Within PBEsol, orthorhombic Al2As2GaP in Imm2 is found to have a formation energy referenced to the Imm2 phases of Ga3PAs2 and Al3PAs2 of 6.976 meV per atom.